| Formula | Symmetry | System | Method | Remark | Result |
|---|---|---|---|---|---|
| CaCoNiGe2 | I-4m2 | -2% biaxial strain in the (001) plane | HSE06 | - | magnetization M 0.24 μ_B/atom |
| FeCo2Zn | Fm-3m, #225 | - | HISS | without LO-TO splitting | highest optical phonon frequency at Γ 258 cm-1 |
| VFeRhPt | Pmmm, #47 | external pressure of 3 GPa | PBEsol | doubtful | magnetization M 0.42 μ_B/atom |
| MnPbSb2O8 | Cmmm | - | PBEsol+DMFT | - | largest long-lived d-shell local moment in the paramagnetic state 3.857 Bohr magnetons; largest instantaneous d-electron local moment 3.936 Bohr magnetons |
| Cd3Mg4SSe6 | Cm | - | r2SCAN | - | conduction-band effective mass 0.19 m_e |
| AgNiIn2 | P3m1, #156 | external pressure of 4 GPa | PBEsol | doubtful: the k-mesh, or the interpolation on it, may be too coarse | mean density of states in a window of roughly ±0.2 eV centred on EF 0.496 states/eV per atom; average Fermi velocity 5.769 10⁵ m/s |
| MnIrO4 | Pmc21 | - | rVV10 | doubtful: differences from other cells or methods may come from unequal k-meshes, smearings or other settings | spin polarization ratio near the Fermi energy 34.63 % |
| WTeO6 | R-3, #148 | - | SCAN | - | strong-absorption onset (α = 10 μm⁻¹) 3.181 eV; optical reflectivity at a wavelength of 589 nm 19.45 %; refractive index at a wavelength of 589 nm 2.578; extinction coefficient κ (λ = 589 nm) 0.000; refractive index at a wavelength of 193 nm 1.257; extinction coefficient κ (λ = 193 nm) 1.228 |
| In2Ga3P5 | Imm2, #44 | (100) plane strained biaxially by -0.8% | PBEsol | - | orientationally averaged effective hole mass (harmonic average) 0.202 m_e; energy relative to the unstrained structure 1.440 meV/atom; mean in-plane normal stress in the tension-positive convention -1.313 GPa |
| Mo3Se4Te2 | P3m1, #156 | external pressure of 3 GPa | PBEsol+DMFT | - | calculated VBM–CBM gap 0.33 eV |
| Sr2RuS4 | I4/mmm | - | MACE-MPA-0 (machine-learned potential) | without LO-TO splitting | highest optical phonon frequency at Γ 289 cm-1 |
| NiVO4 | C2/m, #12 | +3% [010] uniaxial strain, lateral dimensions fixed | r2SCAN | - | magnetization M 0.17 μ_B/atom |
| Co2NiAl5 | I4mm | +2.4% uniaxial strain along [100] | PBEsol | - | calculated VBM–CBM gap 0.00 eV |
| CrSbBi | C2/m | on the lattice of MoSbBi | r2SCAN+rVV10 | - | mean density of states in a window of roughly ±0.2 eV centred on EF 0.714 states/eV per atom |
| Ba2SbBr | R-3m, #166 | - | EV93 | - | average electronic part of the relative permittivity 5.737; static refractive index n(0) averaged over directions 2.395 |
| VCr2Mn3 | P4/mmm, #123 | +3.38% shear, axes [001] and [110] | optB88-vdW | - | mean density of states in a window of roughly ±0.2 eV centred on EF 1.357 states/eV per atom |
| VHf2SSe5 | Cm | - | rev-vdW-DF2 | - | average nearest-neighbor distance at the 6-coordinate Hf site 2.634 angstrom |
| Cd4Sn4S2Te5Se | P2/m | - | r2SCAN | - | average nearest-neighbor distance at the 6-coordinate Cd site 2.944 angstrom |
| PdGeTe3 | C2/m | - | LDA (VWN) | - | calculated VBM–CBM gap 0.00 eV |
| SrPbZn2Cl8 | I-4 | on the lattice of SrCaZn2Cl8 | HSE06 | - | calculated VBM–CBM gap 5.58 eV |
| BaSiCl6 | Fm-3m, #225 | - | HSE06 | - | mean atomic volume 36.3 Å3/atom |
| Lu3BiO6 | R-3, #148 | - | SevenNet-0 (machine-learned potential) | - | lowest ω_opt(Γ) (< 0 if imaginary) 31.49 cm-1 |
| MnRuRhGe | F-43m | -1% biaxial strain in the (001) plane | r2SCAN | - | magnetization M 1.02 μ_B/atom |
| Na4GaCl5 | C2/m, #12 | (001) plane strained biaxially by -1% | HSE06 | - | calculated VBM–CBM gap 4.64 eV |
| LaAlF6 | Fm-3m | +1% uniaxial strain along [110] | DD-RSH-CAM | - | calculated VBM–CBM gap 14.09 eV |
| RhCo2Cu2Al5 | C2/m, #12 | - | PBEsol | - | formation enthalpy -0.44 eV per atom |
| Ba2PbTe3 | P-3m1, #164 | (0001) plane strained biaxially by +2% | r2SCAN | - | calculated VBM–CBM gap 1.87 eV |
| brannerite-type ZnV2O6 | C2/m, #12 | -2% [001] uniaxial strain | r2SCAN | - | distance from oxygen to the furthest atom in its first coordination sphere 1.849 angstrom; average strain perpendicular to the loading direction 0.329 % |
| Ru2Ni3Al3Si2 | Amm2, #38 | (001) plane strained biaxially by +2% | HSE06 | - | calculated VBM–CBM gap 0.00 eV |
| PbHfO3 | I4/m, #87 | - | r2SCAN | - | ρ_calc 8.538 g/cm³; average distance from each atom to its closest neighbor 2.012 angstrom; lattice constant a 13.08 angstrom; cell parameter along the c axis 3.943 angstrom; d_min(Pb–any atom) 2.224 angstrom |
| NbMoNi2Co4 | Cmmm, #65 | using the NbMoIr2Co4 cell parameters | PBEsol | - | magnetization M 0.07 μ_B/atom |
| Co2Pt5Ni3 | C2/m | +1.6% biaxial strain in the (001) plane, other dimensions held | r2SCAN-L | - | magnetization M 0.81 μ_B/atom |